DFT results

DFT (r2SCAN) run on AgNi4La2Si3 (P-4m2) finished: interband ε2 at 0.5 eV = 74, interband ε2 at 0.75 eV = 34, interband ε2 at 1 eV = 23, interband ε2 at 1.25 eV = 19, interband ε2 at 1.5 eV = 16, interband ε2 at 2 eV = 17
DFT (r2SCAN) run on apatite-type barium bromide phosphate finished: in-plane (ab) electron effective mass = 0.94 m_0, conduction-band effective mass along c = 0.44 m_0
DFT (r2SCAN) run on Rb2SrThO4 (P2/m) finished: 4p orbital population per Rb atom (occupied states) = 5.9, Rb 4p-band center vs. VBM (occupied states) = -10.43 eV, 6d orbital population per Th atom (occupied states) = 1.5, Th 6d-band center vs. VBM (occupied states) = -2.03 eV, 5f orbital population per Th atom (occupied states) = 0.7, Th 5f-band center vs. VBM (occupied states) = -1.04 eV
DFT (r2SCAN) run on IrRhNiHf (Pmmm) finished: Ni spin moment magnitude (with SOC) = 0.25 μ_B, Rh spin moment magnitude (with SOC) = 0.13 μ_B, net μ_spin (SOC) = 0.37 μB per formula unit
DFT (r2SCAN) run on barium tetraborate (Pmn21) finished: shortest B–O bond length = 1.41 Å, shortest Ba–O bond length = 2.66 Å
DFT (r2SCAN) run on Mg5Ni (Pmma) finished: Ni-site Vzz = 0.28 ×10²¹ V/m², electric field gradient asymmetry η at the nickel nucleus = 0.06, magnitude of e²qQ/h at the Ni site = 1.08 MHz, Ni NQR frequency ν_NQR (highest line) = 0.542 MHz
DFT (r2SCAN) run on Hf2CeN4 (Cmcm) finished: volume-normalized absorption cross section of a small nanosphere in water (400–700 nm) = 14 μm²/μm³, volume-normalized absorption cross section of a small nanosphere in water (700–1350 nm) = 1.9 μm²/μm³
DFT (r2SCAN) run on In4FeMg (Pmma) finished: elastic constant C44 = 15.6 GPa, elastic constant C55 = 18.9 GPa, elastic constant C66 = 32.8 GPa
DFT (r2SCAN) run on Ru5Sc4Y (P4/mmm) finished: shortest Sc–Ru bond length = 2.77 Å, shortest Y–Ru bond length = 2.90 Å
r2SCAN+rVV10 run on AcLi2KAs2 (P-3m1) finished: average Bader charge of K = 0.73 e, average Bader charge of Li = 0.86 e, average Bader charge of Ac = 1.78 e, average Bader charge of As = -2.11 e
DFT (r2SCAN) run on Co5V3Ti4 (Amm2) finished: average Bader charge of Ti = 1.26 e, average Bader charge of V = 0.34 e, average Bader charge of Co = -1.21 e
r2SCAN+rVV10 shifted to the HSE06 gap run on PdAg2Br8 (C2/m) finished: zero-frequency electronic refractive index = 2.57, high-frequency dielectric constant ε∞ = 6.61, n at 589 nm = 3.65, long-wavelength Δn = 0.786, refractive-index anisotropy at 589 nm = 2.297, direct absorption onset at α = 1 μm⁻¹ = 1.50 eV